[r²SCAN] low-density non-crystalline InGaZnO4 (mass density 5.53 g/cm³), In atom (bonded to 5 O and 1 H; to 6 O without the defect; 2.19 Å from the defect) at an O vacancy holding two H (charge 0; as two H on metals; the missing O was bonded to 1 In and 2 Ga; nearest metals Ga at 1.6 Å, In at 2.2 Å, Ga at 2.5 Å, Zn at 2.9 Å and Ga at 3.6 Å) (remark: not checked against measurements; a learned potential made the glass; with the core hole its sign may differ): initial-state contribution to the In 1s binding energy shift from the average over In atoms in the defect-free film = -0.01 eV, initial-state In 1s core-level shift (CLS) from the same atom's binding energy in the pristine structure = 0.04 eV